Calculated properties

According to r2SCAN meta-GGA, tetragonal PdNi₂Tl (P4/mmm) has an enthalpy of formation of 0.12 eV/atom. According to r2SCAN meta-GGA, trigonal TaTi₄CN₄ (P3m1) has an enthalpy of formation of -1.30 eV/atom.